Q: What does r²SCAN give for La₆MgGe₂ (space group Immm, orthorhombic)?
A: The plasma frequency is 1.51 eV, the rms Fermi velocity is 1.90 ×10⁵ m/s, the resistivity times mean free path is 45.4 ×10⁻¹⁶ Ω m², the lowest plasma frequency is 1.35 eV, the highest plasma frequency is 1.74 eV and the resistivity times mean free path along best axis is 35.9 ×10⁻¹⁶ Ω m².

Task: estimate the r²SCAN result for CaUPd6 (space group P4/mmm).
Answer: plasma frequency 2.96 eV, rms Fermi velocity 4.27 ×10⁵ m/s, resistivity times mean free path 25.6 ×10⁻¹⁶ Ω m², lowest plasma frequency 2.16 eV, highest plasma frequency 3.29 eV and resistivity times mean free path along best axis 21.8 ×10⁻¹⁶ Ω m²

Q: What does r²SCAN give for La₈Au₂Ga (space group C2/m, monoclinic)?
A: The plasma frequency is 2.40 eV, the rms Fermi velocity is 2.87 ×10⁵ m/s, the resistivity times mean free path is 26.3 ×10⁻¹⁶ Ω m², the lowest plasma frequency is 2.03 eV, the highest plasma frequency is 2.62 eV and the resistivity times mean free path along best axis is 22.7 ×10⁻¹⁶ Ω m².

Task: estimate the r²SCAN result for Mg2NiZn3 (space group R-3m).
Answer: plasma frequency 5.68 eV, rms Fermi velocity 7.92 ×10⁵ m/s, resistivity times mean free path 12.6 ×10⁻¹⁶ Ω m², lowest plasma frequency 5.33 eV, highest plasma frequency 5.85 eV and resistivity times mean free path along best axis 11.7 ×10⁻¹⁶ Ω m²

Task: estimate the r²SCAN result for ScV₃B₈ (space group P6/mmm, hexagonal).
Answer: plasma frequency 4.29 eV, rms Fermi velocity 4.55 ×10⁵ m/s, resistivity times mean free path 12.7 ×10⁻¹⁶ Ω m², lowest plasma frequency 3.50 eV, highest plasma frequency 4.64 eV and resistivity times mean free path along best axis 10.5 ×10⁻¹⁶ Ω m²

Q: What does r2SCAN+rVV10 give for Sr4Pt3Bi8 (space group P-4m2)?
A: The plasma frequency is 4.78 eV, the rms Fermi velocity is 6.98 ×10⁵ m/s, the resistivity times mean free path is 17.4 ×10⁻¹⁶ Ω m², the lowest plasma frequency is 1.23 eV, the highest plasma frequency is 5.79 eV and the resistivity times mean free path along best axis is 12.1 ×10⁻¹⁶ Ω m².

Task: estimate the r2SCAN+rVV10 result for SrGaSb (space group Pnma, orthorhombic).
Answer: plasma frequency 0.97 eV, rms Fermi velocity 4.55 ×10⁵ m/s, resistivity times mean free path 260 ×10⁻¹⁶ Ω m², lowest plasma frequency 0.62 eV, highest plasma frequency 1.37 eV and resistivity times mean free path along best axis 142 ×10⁻¹⁶ Ω m²

Task: estimate the r²SCAN result for Sc₂PdSi₃ (space group Fmmm, orthorhombic).
Answer: plasma frequency 3.29 eV, rms Fermi velocity 3.98 ×10⁵ m/s, resistivity times mean free path 19.0 ×10⁻¹⁶ Ω m², lowest plasma frequency 3.14 eV, highest plasma frequency 3.52 eV and resistivity times mean free path along best axis 16.5 ×10⁻¹⁶ Ω m²

Q: What does r²SCAN give for Sc8Fe2Rh (space group C2/m)?
A: The plasma frequency is 1.71 eV, the rms Fermi velocity is 1.75 ×10⁵ m/s, the resistivity times mean free path is 31.8 ×10⁻¹⁶ Ω m², the lowest plasma frequency is 1.42 eV, the highest plasma frequency is 1.86 eV and the resistivity times mean free path along best axis is 26.2 ×10⁻¹⁶ Ω m².

Task: estimate the r²SCAN result for TaCr₂Si₆ (space group C222, orthorhombic).
Answer: plasma frequency 1.14 eV, rms Fermi velocity 2.33 ×10⁵ m/s, resistivity times mean free path 98.8 ×10⁻¹⁶ Ω m², lowest plasma frequency 0.57 eV, highest plasma frequency 1.66 eV and resistivity times mean free path along best axis 52.8 ×10⁻¹⁶ Ω m²

Task: estimate the r²SCAN result for Zr₅Sn₃B (space group P6₃/mcm, hexagonal).
Answer: plasma frequency 2.69 eV, rms Fermi velocity 3.28 ×10⁵ m/s, resistivity times mean free path 24.2 ×10⁻¹⁶ Ω m², lowest plasma frequency 1.84 eV, highest plasma frequency 3.86 eV and resistivity times mean free path along best axis 12.4 ×10⁻¹⁶ Ω m²

Task: estimate the r²SCAN result for Ti₅Ta₂Co₂Zn (space group P4/mbm, tetragonal).
Answer: plasma frequency 3.00 eV, rms Fermi velocity 2.76 ×10⁵ m/s, resistivity times mean free path 16.8 ×10⁻¹⁶ Ω m², lowest plasma frequency 1.46 eV, highest plasma frequency 4.78 eV and resistivity times mean free path along best axis 7.18 ×10⁻¹⁶ Ω m²